Calculations on Ba3MnNiO6 (C2/c) with PBE+U yield an a-axis lattice constant of 9.377 Å, a unit-cell edge length b of 10.20 Å, a lattice parameter c of 7.077 Å and an interaxial angle β in the conventional cell of 95.10 degrees. With GGA-PBEsol, we obtain for zinc-blende ZnS (No. 216) an a-axis lattice constant of 5.355 Å, a D_calc of 4.215 g/cc and an average nearest-neighbor distance of 2.319 Å. Experiment gives ZnS (F-43m) a = 5.4 Å (sphalerite) and a density of 4.09 g/cm³ (β, 300 K). With GGA-PBE, we obtain for RuTiSr2O6 (No. 87) (+0.8% biaxial strain in the (001) plane) an a-axis lattice constant of 5.617 Å, a lattice parameter c of 7.875 Å, a D_calc of 5.616 g/cc, an average nearest-neighbor distance of 2.117 Å, a shortest Ti nearest-neighbour distance of 1.955 Å and a longest Ti bond length in the first coordination shell of 1.982 Å. Calculations on Si3GeSn2 (No. 44) (+0.5% biaxial strain in the (001) plane) with GGA-PBEsol yield an a-axis lattice constant of 4.140 Å, a unit-cell edge length b of 4.155 Å, a lattice parameter c of 17.45 Å, a D_calc of 4.361 g/cc, an average nearest-neighbor distance of 2.502 Å and a shortest Ge nearest-neighbour distance of 2.453 Å.